- AgHoSe2 (P2_12_12_1): r2SCAN meta-GGA volume per atom 25 Å³/atom
- AsIrTe (P2_13): r²SCAN+D4 formation energy -0.5 eV atom⁻¹
- HSc2 (P-3m1): DFT (PBE) ρ 2.92 g/cm3, E_hull (compound itself excluded from the hull) 29 meV atom⁻¹, cohesive energy (E_coh) 3.81 eV atom⁻¹, total density of states (TDOS) at E_F 0.82 per eV per atom
- Bi4SnTe7 (P3m1): r²SCAN+rVV10 formation energy -0.3 eV atom⁻¹ [expt.: Bi4SnTe7 (P-3m1): formation enthalpy = -255.8 kJ/mol (298 K, EMF)]